When the O atom occupying a grain-boundary interstice in hcp Ru, asymmetric 70° boundary, (10 -6 -4 1)/(8 -6 -2 -9) (number 100 of 137 candidate sites, most stable first, ranked by a machine-learned force field, solute areal density 0.99 nm⁻²) is calculated with LAK + Landauer transport (remark: the same calculation in r2SCAN missed its lab check on pure metals' clean boundaries), the RA_doped − RA_clean is 0.068 fΩ m², the Sharvin-corrected specific resistance is 0.833 fΩ m², the mean electron reflectivity seen from the (10 -6 -4 1) grain is 54.1 %, the mean electron reflectivity seen from the (8 -6 -2 -9) grain is 59.6 % and the ballistic Landauer conductance per unit area is 0.6822 ×10¹⁵ S/m². When Al at the Σ7 (111) twist grain boundary in fcc Cu (substituted for Cu, areal solute concentration 0.86 atoms/nm²) is calculated with LAK + Landauer transport (remark: the same calculation in r2SCAN missed its lab check on pure metals' clean boundaries; the solute changed the boundary's structure; may not be converged), the RA_doped − RA_clean is -0.005 fΩ m², the Sharvin-corrected specific resistance is 0.0995 fΩ m², the mean electron reflectivity is 9.99 % and the ballistic Landauer conductance per unit area is 1.004 ×10¹⁵ S/m². We ran PBEsol + Landauer transport on N at the Σ11 (113)[1-10] symmetric tilt grain boundary in bcc Mo (interstitial, 3.04 solute atoms per nm²) (remark: the same calculation in r2SCAN missed its lab check on pure metals' clean boundaries; may not be converged) and found that its RA_doped − RA_clean is 0.067 fΩ m², its Sharvin-corrected specific resistance is 0.884 fΩ m², its mean electron reflectivity is 52.6 % and its ballistic Landauer conductance per unit area is 0.5957 ×10¹⁵ S/m². We ran PBEsol + Landauer transport on Zn substituting for Al at the Σ3 (112)[1-10] symmetric tilt grain boundary in CsCl-type NiAl (4.98 solute atoms per nm²) (remark: the same calculation in r2SCAN missed its lab check on pure metals' clean boundaries; may not be converged) and found that its RA_doped − RA_clean is 0.052 fΩ m², its Sharvin-corrected specific resistance is 0.332 fΩ m², its mean electron reflectivity is 25.9 % and its ballistic Landauer conductance per unit area is 0.7780 ×10¹⁵ S/m². We ran PBEsol + Landauer transport on Si solute at the Σ9 (221)[1-10] STGB in fcc Rh (substituted for Rh, areal solute concentration 1.15 atoms/nm²) (remark: the same calculation in r2SCAN missed its lab check on pure metals' clean boundaries; may not be converged) and found that its RA_doped − RA_clean is 0.034 fΩ m², its Sharvin-corrected specific resistance is 0.441 fΩ m², its mean electron reflectivity is 49.8 % and its ballistic Landauer conductance per unit area is 1.128 ×10¹⁵ S/m². We ran r²SCAN + Landauer transport on Cl substituting for Al at the Σ3 (111)[1-10] symmetric tilt grain boundary in CsCl-type RuAl (3.24 solute atoms per nm²) (remark: this method missed its lab check on pure metals' clean boundaries; may not be converged; the boundary changed form in its last relaxation) and found that its RA_doped − RA_clean is 0.070 fΩ m², its Sharvin-corrected specific resistance is 1.57 fΩ m², its mean electron reflectivity is 68.5 % and its ballistic Landauer conductance per unit area is 0.4362 ×10¹⁵ S/m².